DFT results

Task: estimate the r²SCAN-D4//rev-vdW-DF2 result for solid Os2(C5Me5)2H4 (molecular crystal, space group P2/c, 2 formula units per primitive cell) (remark: the same calculation in rev-vdW-DF2 missed its lab check on differences between like compounds; melting and decomposition are ignored; this method overstates metal-organics' vapor pressures, on average over tenfold; a very soft mode may overstate the entropy and pressure).
Answer: common logarithm of the equilibrium vapor pressure in Pa at 25 °C -3.4, common logarithm of the equilibrium vapor pressure in Pa at 125 °C 2.0, common logarithm of the equilibrium vapor pressure in Pa at 175 °C 3.7, common logarithm of the equilibrium vapor pressure in Pa at 225 °C 5.1 and T<sub>sub</sub>(P<sub>vap</sub> = 1 Torr) 402 K

Task: estimate the r²SCAN-D4//rev-vdW-DF2 result for solid Mg(C8H20N2)(hfac)2 (C8H20N2 has SMILES CCN(CC)CCN(C)C) (crystalline molecular solid, P21/c, 4 formula units per primitive unit cell, crystallographic disorder removed in the model) (remark: the same calculation in rev-vdW-DF2 missed its lab check on differences between like compounds; melting and decomposition are ignored; this method overstates metal-organics' vapor pressures, on average over tenfold).
Answer: common logarithm of the equilibrium vapor pressure in Pa at 25 °C -0.5, common logarithm of the equilibrium vapor pressure in Pa at 50 °C 1.0, common logarithm of the equilibrium vapor pressure in Pa at 100 °C 3.3, common logarithm of the equilibrium vapor pressure in Pa at 150 °C 5.1 and T<sub>sub</sub>(P<sub>vap</sub> = 1 Torr) 346 K

Task: estimate the r²SCAN+rVV10//rev-vdW-DF2 result for Fe(C<sub>11</sub>H<sub>16</sub>N)<sub>2</sub> in the solid state (molecular solid, SG P21212, 2 f.u./primitive cell) (remark: the same calculation in rev-vdW-DF2 missed its lab check on differences between like compounds; melting and decomposition are ignored).
Answer: common logarithm of the equilibrium vapor pressure in Pa at 25 °C -7.0, common logarithm of the equilibrium vapor pressure in Pa at 150 °C 0.1, common logarithm of the equilibrium vapor pressure in Pa at 200 °C 1.8, common logarithm of the equilibrium vapor pressure in Pa at 250 °C 3.2 and T<sub>sub</sub>(P<sub>vap</sub> = 1 Torr) 483 K

Q: What does r²SCAN+rVV10//rev-vdW-DF2 give for solid Re(C8H7)(CO)3 (C8H7 has SMILES C1=Cc2ccc[c-]2C1) (molecular crystal, sp. gr. P-1, Z(primitive) = 2) (remark: the same calculation in rev-vdW-DF2 missed its lab check on differences between like compounds; melting and decomposition are ignored; a very soft mode may overstate the entropy and pressure)?
A: The common logarithm of the equilibrium vapor pressure in Pa at 25 °C is -2.0, the common logarithm of the equilibrium vapor pressure in Pa at 75 °C is 0.6, the common logarithm of the equilibrium vapor pressure in Pa at 125 °C is 2.6 and the T<sub>sub</sub>(P<sub>vap</sub> = 1 Torr) is 384 K.

Q: What does r²SCAN+rVV10//rev-vdW-DF2 give for solid MnSn(CO)5Cl3 (molecular crystal, space group P21/c, 8 formula units per primitive cell) (remark: the same calculation in rev-vdW-DF2 missed its lab check on differences between like compounds; melting and decomposition are ignored; a very soft mode may overstate the entropy and pressure)?
A: The common logarithm of the equilibrium vapor pressure in Pa at 25 °C is -1.8, the common logarithm of the equilibrium vapor pressure in Pa at 75 °C is 0.9, the common logarithm of the equilibrium vapor pressure in Pa at 125 °C is 2.8 and the T<sub>sub</sub>(P<sub>vap</sub> = 1 Torr) is 379 K.

Q: What does r²SCAN+rVV10//rev-vdW-DF2 give for solid Cr(C5H7O3)3 (C5H7O3 has SMILES COC(=O)C=C(C)[O-]) (molecular solid, P-1, 2 f.u. per primitive cell, assumed isostructural with the aluminum analogue) (remark: the same calculation in rev-vdW-DF2 missed its lab check on differences between like compounds; melting and decomposition are ignored; a very soft mode may overstate the entropy and pressure)?
A: The common logarithm of the equilibrium vapor pressure in Pa at 25 °C is -5.1, the common logarithm of the equilibrium vapor pressure in Pa at 75 °C is -1.4, the common logarithm of the equilibrium vapor pressure in Pa at 125 °C is 1.3, the common logarithm of the equilibrium vapor pressure in Pa at 175 °C is 3.4 and the T<sub>sub</sub>(P<sub>vap</sub> = 1 Torr) is 416 K.

Task: estimate the PBE0-D4//rev-vdW-DF2 result for solid Os(tfac)2(CO)2 (hypothetical molecular crystal built by substitution in the Ru analogue's structure, P-1, 2 f.u. in the primitive cell, crystallographic disorder replaced by an ordered arrangement) (remark: the same calculation in rev-vdW-DF2 missed its lab check on differences between like compounds; melting and decomposition are ignored; this method overstates metal-organics' vapor pressures, on average over tenfold).
Answer: common logarithm of the equilibrium vapor pressure in Pa at 25 °C 0.9, common logarithm of the equilibrium vapor pressure in Pa at 75 °C 3.2, common logarithm of the equilibrium vapor pressure in Pa at 125 °C 5.0 and T<sub>sub</sub>(P<sub>vap</sub> = 1 Torr) 323 K

Q: What does r²SCAN-D4//rev-vdW-DF2 give for solid Mn(C5H5)(C3F4)(CO)2 (C3F4 has SMILES FC(F)=C=C(F)F) (molecular crystal, sp. gr. P-1, Z(primitive) = 2) (remark: the same calculation in rev-vdW-DF2 missed its lab check on differences between like compounds; melting and decomposition are ignored; this method overstates metal-organics' vapor pressures, on average over tenfold)?
A: The common logarithm of the equilibrium vapor pressure in Pa at 0 °C is 0.1, the common logarithm of the equilibrium vapor pressure in Pa at 25 °C is 1.5, the common logarithm of the equilibrium vapor pressure in Pa at 50 °C is 2.7, the common logarithm of the equilibrium vapor pressure in Pa at 100 °C is 4.5 and the T<sub>sub</sub>(P<sub>vap</sub> = 1 Torr) is 311 K.

Task: estimate the r²SCAN-D4//rev-vdW-DF2 result for solid C15H30N3O6Sb (SMILES CCN(CC)C(=O)[O][Sb]([O]C(=O)N(CC)CC)[O]C(=O)N(CC)CC) (molecular crystal, sp. gr. R-3, Z(primitive) = 2) (remark: the same calculation in rev-vdW-DF2 missed its lab check on differences between like compounds; melting and decomposition are ignored).
Answer: common logarithm of the equilibrium vapor pressure in Pa at 25 °C -6.9, common logarithm of the equilibrium vapor pressure in Pa at 150 °C 1.6, common logarithm of the equilibrium vapor pressure in Pa at 200 °C 3.8, common logarithm of the equilibrium vapor pressure in Pa at 250 °C 5.5 and T<sub>sub</sub>(P<sub>vap</sub> = 1 Torr) 434 K

Task: estimate the rev-vdW-DF2 result for solid In2(OtBu)6 (molecular crystal, space group P-1, Z = 1 per primitive cell, ordered model of a disordered crystal) (remark: this method missed its lab check on differences between like compounds; melting and decomposition are ignored; this method overstates metal-organics' vapor pressures, on average over tenfold; a very soft mode may overstate the entropy and pressure; this functional's sublimation energies depend on the pseudopotentials).
Answer: common logarithm of the equilibrium vapor pressure in Pa at 125 °C 0.3

Q: What does PBE0-D4//rev-vdW-DF2 give for solid C16H36N2O2Sb2 (SMILES CC(C)(C)[O][Sb]12=[Sb]([O]C(C)(C)C)([N]1C(C)(C)C)[N]2C(C)(C)C) (molecular crystal, space group P21/c, 2 formula units per primitive cell) (remark: the same calculation in rev-vdW-DF2 missed its lab check on differences between like compounds; melting and decomposition are ignored)?
A: The common logarithm of the equilibrium vapor pressure in Pa at 25 °C is -1.6, the common logarithm of the equilibrium vapor pressure in Pa at 100 °C is 2.2, the common logarithm of the equilibrium vapor pressure in Pa at 150 °C is 4.0, the common logarithm of the equilibrium vapor pressure in Pa at 200 °C is 5.4 and the T<sub>sub</sub>(P<sub>vap</sub> = 1 Torr) is 370 K.

Q: What does rev-vdW-DF2 give for solid Ba(C14H23)2(thf) (C14H23 has SMILES CC(C)c1cc(C(C)C)c(C(C)C)[cH-]1) (molecular solid, C2/c, 2 f.u. per primitive cell, assumed isostructural with the strontium analogue) (remark: this method missed its lab check on differences between like compounds; melting and decomposition are ignored; this method overstates metal-organics' vapor pressures, on average over tenfold; this functional's sublimation energies depend on the pseudopotentials)?
A: The common logarithm of the equilibrium vapor pressure in Pa at 25 °C is -11.5, the common logarithm of the equilibrium vapor pressure in Pa at 200 °C is 0.4, the common logarithm of the equilibrium vapor pressure in Pa at 250 °C is 2.3, the common logarithm of the equilibrium vapor pressure in Pa at 300 °C is 3.8 and the T<sub>sub</sub>(P<sub>vap</sub> = 1 Torr) is 519 K.

Task: estimate the PBE0-D4//rev-vdW-DF2 result for solid Hf2(C6H15NSi)2(NMe2)4 (C6H15NSi has SMILES CC[Si]([N-2])(CC)CC) (molecular crystal, space group P21/c, 2 formula units per primitive cell, hypothetical packing copied from the Ti analogue) (remark: the same calculation in rev-vdW-DF2 missed its lab check on differences between like compounds; melting and decomposition are ignored; this method overstates metal-organics' vapor pressures, on average over tenfold).
Answer: common logarithm of the equilibrium vapor pressure in Pa at 25 °C -1.2, common logarithm of the equilibrium vapor pressure in Pa at 125 °C 4.1, common logarithm of the equilibrium vapor pressure in Pa at 175 °C 5.9, common logarithm of the equilibrium vapor pressure in Pa at 225 °C 7.3 and T<sub>sub</sub>(P<sub>vap</sub> = 1 Torr) 354 K

Task: estimate the r²SCAN-D4//rev-vdW-DF2 result for solid Re(Me)4O (molecular crystal, sp. gr. C2/c, Z(primitive) = 2) (remark: the same calculation in rev-vdW-DF2 missed its lab check on differences between like compounds; melting and decomposition are ignored; this method overstates metal-organics' vapor pressures, on average over tenfold).
Answer: common logarithm of the equilibrium vapor pressure in Pa at -50 °C -1.2, common logarithm of the equilibrium vapor pressure in Pa at 0 °C 1.7, common logarithm of the equilibrium vapor pressure in Pa at 25 °C 2.8, common logarithm of the equilibrium vapor pressure in Pa at 50 °C 3.7 and T<sub>sub</sub>(P<sub>vap</sub> = 1 Torr) 282 K

Q: What does r²SCAN-D4//rev-vdW-DF2 give for solid Ga2(C7H17N2O)2(Me)4 (C7H17N2O has SMILES CN(C)CC([O-])CN(C)C) (molecular crystal, space group P-1, 1 formula unit per primitive cell, hypothetical packing copied from the In analogue, an ordered model of a disordered crystal) (remark: the same calculation in rev-vdW-DF2 missed its lab check on differences between like compounds; melting and decomposition are ignored; this method overstates metal-organics' vapor pressures, on average over tenfold)?
A: The common logarithm of the equilibrium vapor pressure in Pa at 25 °C is -2.3, the common logarithm of the equilibrium vapor pressure in Pa at 75 °C is 0.5, the common logarithm of the equilibrium vapor pressure in Pa at 125 °C is 2.6, the common logarithm of the equilibrium vapor pressure in Pa at 175 °C is 4.2 and the T<sub>sub</sub>(P<sub>vap</sub> = 1 Torr) is 386 K.

Q: What does PBE0-D4//rev-vdW-DF2 give for solid Zr2(acac)2(OiPr)6 (molecular crystal, sp. gr. P-1, Z(primitive) = 1) (remark: the same calculation in rev-vdW-DF2 missed its lab check on differences between like compounds; melting and decomposition are ignored; this method overstates metal-organics' vapor pressures, on average over tenfold; the volume may be wrong, to judge by measurements)?
A: The common logarithm of the equilibrium vapor pressure in Pa at 25 °C is -0.9.

Q: What does rev-vdW-DF2 give for solid Co(tBu-amd)2 (molecular crystal, space group Aea2, 2 formula units per primitive cell) (remark: this method missed its lab check on differences between like compounds; melting and decomposition are ignored; this method overstates metal-organics' vapor pressures, on average over tenfold; a very soft mode may overstate the entropy and pressure; this functional's sublimation energies depend on the pseudopotentials)?
A: The common logarithm of the equilibrium vapor pressure in Pa at 25 °C is -1.7, the common logarithm of the equilibrium vapor pressure in Pa at 50 °C is 0.0, the common logarithm of the equilibrium vapor pressure in Pa at 100 °C is 2.6 and the common logarithm of the equilibrium vapor pressure in Pa at 150 °C is 4.6.

Q: What does r²SCAN-D4//rev-vdW-DF2 give for solid Hf(C15H39N4Si3)(NHtBu) (C15H39N4Si3 has SMILES C[Si](C)(C)[N-]CCN(CC[N-][Si](C)(C)C)CC[N-][Si](C)(C)C) (molecular crystal, space group Cc, 2 formula units per primitive cell, hypothetical packing copied from the Zr analogue, an ordered model of a disordered crystal) (remark: the same calculation in rev-vdW-DF2 missed its lab check on differences between like compounds; melting and decomposition are ignored; this method overstates metal-organics' vapor pressures, on average over tenfold)?
A: The common logarithm of the equilibrium vapor pressure in Pa at 25 °C is -2.7, the common logarithm of the equilibrium vapor pressure in Pa at 150 °C is 3.2, the common logarithm of the equilibrium vapor pressure in Pa at 200 °C is 4.7, the common logarithm of the equilibrium vapor pressure in Pa at 250 °C is 5.9 and the T<sub>sub</sub>(P<sub>vap</sub> = 1 Torr) is 393 K.